Computed values

formula & space group & theory & remark & result \\
\hline
In$_3$PbBi & P2$_1$/m, #11 & DFT-r2SCAN & doubtful & density of states within about 0.2 eV of the Fermi level 0.271 states/eV per atom \\
V$_3$HfCN$_3$ & P4/mmm, #123 & rVV10 & doubtful & net moment 0.0 μB/atom \\